Computed values

* orthorhombic GaRuMg in Pmmm: r2SCAN abs(C$_{Q}$) for Ru 115 MHz, highest Ru NQR frequency 31.4 MHz, principal EFG component V$_{zz}$ at the Ga site 15.5 ×10²¹ V/m², asymmetry parameter η of the Ga EFG tensor 0.87, abs(C$_{Q}$) for Ga 64.3 MHz, highest Ga NQR frequency 35.9 MHz
* tetragonal GaLa$_{5}$Te$_{4}$ in I4/m: r2SCAN+rVV10 elastic modulus c$_{11}$ 125 GPa, elastic modulus c$_{12}$ 31.2 GPa, elastic modulus c$_{13}$ 13.4 GPa, elastic modulus c$_{33}$ 149 GPa, elastic modulus c$_{44}$ 17.2 GPa, elastic modulus c$_{66}$ 33.2 GPa